Simulation summary

Formula; Symmetry; Case; Functional; Remark; Result
ZrF₃* → ZrF₂* + F* on D0₂₃-ZrAl₃(110), Al-terminated; -; -; harmonic transition-state theory on optB88-vdW//rev-vdW-DF2; the same calculation in rev-vdW-DF2 missed its lab check on barriers; "log10 of the forward rate constant in s⁻¹ (200 °C) 5.8; log10 of the forward rate constant in s⁻¹ (300 °C) 7.1; log10 of the forward rate constant in s⁻¹ (400 °C) 8.0; log10 of the backward rate constant in s⁻¹ (300 °C, per site at unit coverages) 6.9"
a shorted capacitor of polar (Pca21) Hf0.5Zr0.5O2 (001) between Ti-ended TiN(111) electrodes; -; 8 cation planes thick, ordered alloy, rock-salt TiN strained to fit the film, abrupt single-domain model, polarization counted from cubic fluorite, with W in place of all the outermost cations and 1 O added for each outermost cation at its top interface, polarized away from the top interface, at the interface that the polarization points toward; r2SCAN+rVV10; "not checked against measurements; the film became distorted at an interface; the film reconstructed here"; "areal density of contacts from the film's O to the electrode's Ti 22.7 per nm²; shortest length of contacts from the film's O to the electrode's Ti 2.08 Å; mean length of contacts from the film's O to the electrode's Ti 2.18 Å; areal density of contacts from the film's Hf to the electrode's Ti 12.6 per nm²; shortest length of contacts from the film's Hf to the electrode's Ti 2.87 Å; mean length of contacts from the film's Hf to the electrode's Ti 3.28 Å"
surface reaction HCOOH(ads) → HCOO(ads) + H(ads) on Ru(10-15) precovered with 1.8 ethylcyclopentadienyl groups per nm²; -; surface cell area 1.69 nm²; harmonic transition-state theory on optB88-vdW//rev-vdW-DF2; "the same calculation in rev-vdW-DF2 missed its lab check on clean surfaces' barriers; an adsorbed state may be short-lived"; "log10 of the forward rate constant in s⁻¹ (200 °C) 10.5; log10 of the forward rate constant in s⁻¹ (300 °C) 11.1; log10 of the forward rate constant in s⁻¹ (400 °C) 11.4"
alpha-quartz SiO2; P3221; Ga on Si's site next to Zr on Si's site, charge 0, spin 1/2, about C1 symmetry, nucleus: Si with 4 O at 1.60 to 1.62 Å, 3.46 Å from the atom with the most spin; PBEsol on HSE06 geometries; "HSE06, which gave the structure, may spread the hole too far; the isotropic part lacks core polarization"; "isotropic ²⁹Si hyperfine coupling a 12.0 MHz; axial ²⁹Si hyperfine coupling b (A∥ = a + 2b) -0.70 MHz"
cubic ScAl; Pm-3m, no. 221; self-supporting film (orientation (100), thickness 1.18 nm), 7 atomic layers thick, Al-terminated top and bottom, current in the [010] direction at 300 K; PBEsol on rescaled r2SCAN geometries; not checked against measurements; "ballistic conductance per width 5.48 G₀/nm; ballistic conductance per cross-sectional area 0.362 ×10¹⁵ S/m²; ratio to the bulk's ballistic conductance per area 0.974; ratio to the bulk's conductivity (at the same constant relaxation time) 1.08"
Cl interstitial in amorphous In-Ga-Zn-O (In:Ga:Zn = 10:1:1); -; charge -1, as a chloride ion, with Cl bonded to In at 2.64 Å, In at 2.72 Å, In at 2.94 Å; r2SCAN; a learned potential made the glass; "highest harmonic wavenumber of the defect's atoms, with the host held 233 cm-1; Bader charge of that Cl -0.70 e"
GaMe3 adsorbed on β-Si3N4(10-10) with 4.5 NH2 and 4.5 NH per nm²; -; non-dissociative adsorption, θ = 0.76 nm⁻²; r2SCAN+rVV10; not checked against measurements; adsorption energy (negative if bound) -1.21 eV
bare Al(111); -; ordered monolayer of the phosphonic acid C11H26NO3P (R-PO(OH)2 → RPO3H* + ½ H2, R = 11-aminoundecyl), 3.63 molecules per nm², 1 per cell; optB88-vdW on rev-vdW-DF2 geometries; "not checked against measurements; noisy by about 0.05 eV"; work function of the uncoated surface 4.23 eV
reaction of WCl₅ with H₂O₂ to form W(OOH)Cl₄ and HCl in the gas phase; -; -; PBE0-D3(BJ)//ωB97X-D3(BJ); "the same calculation in ωB97M-V missed its lab check on transition metals' reaction enthalpies; strong spin-orbit coupling is left out"; reaction enthalpy at 298 K -18.4 kJ/mol
polar orthorhombic (Pca21) Hf₀.₅Zr₀.₅O₂ with Ba on 3.12% of the cation sites and compensating vacancies on 1.56% of the O sites; -; -1% biaxial strain relative to the polar phase's (111) plane, lowest-energy orientation for this phase, one Zr₁₆Hf₁₅BaO₆₃ SQS cell; r2SCAN+rVV10; not checked against measurements; energy relative to the polar Pca21 film 0.0 meV per formula unit
In₂O₃ in the amorphous phase; -; "In atom (neighbours O at 2.16, 2.19, 2.21, 2.24 and 2.36 Å; H at 1.94 Å; nearest metal In at 2.96 Å; 1.94 Å from the defect) at interstitial H (charge -1; as H on metal; nearest metals In at 1.9 Å, In at 2.1 Å, In at 2.9 Å, In at 3.3 Å and In at 3.4 Å)"; LAK on r2SCAN geometries; "such values missed their lab check, which had only other elements; a learned potential made the glass; usually not the lowest form at this charge"; "quadrupole coupling C_Q of ¹¹⁵In 202 MHz; field-gradient asymmetry η 0.72"
amorphous InGaO_x (In/Ga = 3/1); -; "O atom (bonded to 3 In and 1 Ga; 2.91 Å from the defect) (the lower in coupling of 2 such) at an O vacancy holding one H (charge +1; as H on metal; the missing O was bonded to 4 In; nearest metals In at 2.2 Å, In at 2.4 Å, In at 2.6 Å, In at 2.7 Å and Ga at 2.9 Å)"; LAK on r2SCAN geometries; "such values missed their lab check; a learned potential made the glass; the sign means little, as η is near 1"; quadrupole coupling C_Q of ¹⁷O -2.95 MHz
cubic GaAl₃P₄; P-43m, no. 215; oxygen interstitial, ordered alloy, chemical potentials referenced to the elemental phases; r2SCAN with HSE06 band edges; "a lower state may be missing; not checked against measurements"; "formation energy with Fermi level in mid gap -1.75 eV; most stable charge with Fermi level in mid gap 0.00 e"
amorphous InGaO_x (In/Ga = 1/2); -; O atom (bonded to 3 In and 1 Ga at 2.11 to 2.19 Å), quenched, defect-free, sample ID 5; r2SCAN; "such values missed their lab check; a learned potential made the glass"; "quadrupole coupling C_Q of ¹⁷O 2.55 MHz; field-gradient asymmetry η 0.38"
germanium; -; manganese interstitial, at the measured lattice, charge +1, spin 2, about C3v symmetry, nucleus: Ge with 4 Ge at 2.43 to 2.51 Å and 1 Mn at 2.59 Å, 2.59 Å from the atom with the most spin, mean of 3 alike; r2SCAN on HSE06 geometries; the isotropic part lacks core polarization; "isotropic ⁷³Ge hyperfine coupling a 0.80 MHz; axial ⁷³Ge hyperfine coupling b (A∥ = a + 2b) 0.61 MHz"
aqueous equilibrium [Cu(C2H3O2)2]⁻ + C2H3O2⁻ ⇌ [Cu(C2H3O2)3]²⁻; -; ligand, in any protonation state: acetate; ωB97M-V/SMD//B3LYP-D4 with 12 explicit outer waters plus a DLPNO-CCSD(T) correction found without them; "the same calculation in ωB97M-V/SMD missed its lab check; the method's mean absolute error on like measurements is 2.3 log units"; log10 of the binding constant at 25 °C -2.0
an O vacancy in amorphous In-W oxide (In:W = 5:1); -; Fermi level at the conduction band minimum, against ½O2; HSE06; "a learned potential made the glass; not checked against measurements; single trapped electrons weren't searched, and may be lower in hybrids"; standard deviation over sites of the formation energy (charge +2) 0.60 eV
HZO; Pc, no. 7; fluorine dopant on an oxygen site neighboring a silicon dopant on a hafnium site, polar orthorhombic phase, Hf and Zr in alternate (001) planes, charge +1, at a 3-fold site of O, C1 symmetry, atom: the defect's Si, with 4 O and 1 Zr as neighbours; r2SCAN; -; "single-atom (Einstein) wavenumber (stiffest axis, with all other atoms held) 723 cm-1; single-atom (Einstein) wavenumber (middle axis, with all other atoms held) 655 cm-1; single-atom (Einstein) wavenumber (softest axis, with all other atoms held) 522 cm-1"
SiGe (space group F-43m) doped with Cd to 1.5×10²¹ cm⁻³ (6.25% substitution of Si); -; chemically ordered alloy, periodic neutral impurities, r2SCAN lattice of the undoped host, spin-orbit coupling neglected; HSE06 on r2SCAN geometries; not checked against measurements; energy of the conduction valley at L relative to the band edge (undoped host) 0.426 eV
hydroxylated monoclinic HfO₂(-111) slab carrying 2.3 bridging and 2.3 terminal OH groups per square nanometer; -; "band of the bend of OH bonded to two Hf (the higher in wavenumber of 2 such; 2 modes per cell) at the reacting site before the step O-H* + Si(nPr)Cl3 → O-Si(nPr)Cl2* + HCl, cell area 1.3 nm²"; rev-vdW-DF2; not checked against measurements; infrared intensity (per cell, field normal to the surface) 1.4 km/mol
bare iridium (111) substrate; -; "gain peak (mostly the rock of CH3 bonded to N; the lower in wavenumber of 2 such) in the infrared difference spectrum (after less before, reacting groups only, field normal to the surface, 20 cm-1 line width) of the step Hf(NMe2)4 → Hf(NMe2)3* + NMe2*, cell area 1.0 nm²"; r2SCAN+rVV10; "such values missed their lab check in r2SCAN+rVV10; the product may have lower forms"; harmonic wavenumber 1075 cm-1
H interstitial defect in a low-density amorphous InGaZnO₄ network (5.53 g cm⁻³); -; site-averaged value; HSE06 (relaxed in HSE06) + transition-state theory with r2SCAN prefactors; "a learned potential made the glass; not checked against measurements"; "log10 of the lowest-barrier hop's rate per second (charge +1, the proton moves to another O, at 100 °C) 4.4; log10 of the lowest-barrier hop's rate per second (charge +1, the proton moves to another O, at 250 °C) 6.8"
Sc-doped In₂O₃ (Ia-3, 4.8×10²⁰ cm⁻³, 1.56% of In sites substituted); -; periodic dopant array (neutral), site among 6 O, lattice not relaxed for doping (undoped r2SCAN), site symmetry 2; r2SCAN; "not checked against measurements; another form is close in energy, and other methods may prefer it"; "mean nearest-neighbor distance of Sc 2.148 Å; shortest nearest-neighbor distance of Sc 2.095 Å; longest nearest-neighbor distance of Sc 2.205 Å; displacement of Sc from the lattice site 0.00 Å; mean nearest-neighbor distance of the replaced atom in the undoped host 2.189 Å; mean linear lattice strain if the cell were freed -0.040 %"
monoclinic GaAl₇N₈; Cm, no. 8; rhenium dopant on an aluminum site, ordered-alloy cell, site 4b, N coordination number 4, mean interatomic distance to these N atoms 1.89 Å; DD-RSH-CAM; -; emission width at 300 K (electron capture at charge +2) 0.61 eV
clean GaSb(110) surface; -; "etch step *Ga + *SbH2 + HCl(g) → *Ga-Cl + SbH3(g) (HCl turning SbH2 into SbH3; once the site has reacted with 2 HCl), 1.58 nm² surface cell"; r2SCAN+rVV10; the saddle covers only a later part of the step; "zero-point correction to the activation barrier (from the adsorbed state) -0.05 eV; zero-point correction to the transition-state energy (relative to the separated reactants) -0.03 eV"
amorphous Al₂O₃ on an amorphous In₃GaZn₂O₈ substrate; -; "Ga atom (bonded to 3 O at 1.78 to 1.81 Å and 1 F at 1.90 Å; bonded to the added F; 0.9 Å into the amorphous In3GaZn2O8 from the interface) at an O vacancy with added F (charge +1; 1.2 Å into the amorphous In3GaZn2O8 from the interface) in a stack"; PBEsol ΔSCF on HSE06 geometries; "atoms' shifts narrowly missed their lab check; one small model of the interface"; "core-level Ga 2p binding-energy shift (relative to the mean line inside the amorphous In3GaZn2O8 without the defect) 0.35 eV; initial-state part of the Ga 2p shift (relative to the mean line inside the amorphous In3GaZn2O8 without the defect) 0.06 eV; final-state (screening) part of the Ga 2p shift (relative to the mean line inside the amorphous In3GaZn2O8 without the defect) 0.29 eV"
(Sr, Ta) co-doped monoclinic Hf₀.₅Zr₀.₅O₂ (P21/c) with 3.12% Sr and 6.25% Ta on the cation sites; -; no applied stress, one SQS realization with cell contents Zr₁₅Hf₁₄Ta₂SrO₆₄; r2SCAN; not checked against measurements; mean optical permittivity 4.73
tetragonal TiAlN₂; I4₁/amd, no. 141; P bound to the N vacancy, V_N-trapped P, 3 Al/3 Ti coordination, V_N formation counted, referenced to P2(g) and pure N; PBEsol on rescaled r2SCAN geometries; not checked against measurements; "solution energy (without zero-point energy) 4.12 eV; solution energy (with zero-point energy from r2SCAN) 4.19 eV"
otherwise H-covered Si(111); -; band of the antisymmetric Si-H stretch of SiH2 bonded to two Si (one mode per cell) at the reacting site after the step Si2H6(g) → Si2H5* + H* (at two neighbouring top atoms (bare Si and bare Si)), 1.2 nm² cell; PBEsol; the product may have lower forms; harmonic wavenumber 2120 cm-1
V_O defect in the interface region of a-La₂O₃ on a-HfO₂; -; layer: amorphous La₂O₃, distance from interface 1: 5.7 Å, bonded atoms: 4 La; HSE06; "one site in one model; a metastable level; the glass itself may hold the carrier; a lower electronic state wasn't relaxed; not converged with the cell's size; this method missed its lab check; includes rebonding"; "vertical level above valence band of amorphous La2O3 (charge -1 to 0) 3.58 eV; relaxation energy after the vertical transition (charge -1 to 0) 0.52 eV; mass-weighted displacement ΔQ between the charge states (0/-1) 16.3 amu^½ Å"
Si-C bond cleavage of the SiF₃-CH₂F cluster by F⁻ in aqueous solution (pristine or plasma-exposed low-k film model); -; 3 additional explicit H₂O, etchant at 1 mol L⁻¹, associative reaction path; ωB97M-V/SMD//B3LYP-D4; this method missed its lab check; "Gibbs energy of the first intermediate relative to the separated reactants (adduct, 25 °C) -36.0 kJ/mol; Gibbs energy of the second transition state relative to the separated reactants (Si-O forms, 25 °C) -18.0 kJ/mol; Gibbs energy of the second intermediate relative to the separated reactants (adduct, 25 °C) -25.1 kJ/mol; Gibbs energy of the third transition state relative to the separated reactants (Si-C breaks and H transfer, 25 °C) 83.6 kJ/mol; Gibbs energy of the product complex relative to the separated reactants (25 °C) -141.2 kJ/mol"
interstitial C atom close to the interface between SiO₂ and 4H-SiC(1-100); -; located 1.1 Å inside the amorphous SiO₂ layer from interface 1, coordinated by 1 C + 1 O at charge +2 and by 1 O at charge -2; r2SCAN; "one site in one model; includes a wider rearrangement of the stack; its rebonding leaves an atom further out short of a bond; the same calculation in HSE06 missed its lab check"; "effective correlation energy U (charge +1) 1.92 eV; effective correlation energy U (charge 0) 1.18 eV; effective correlation energy U (charge -1) 0.66 eV"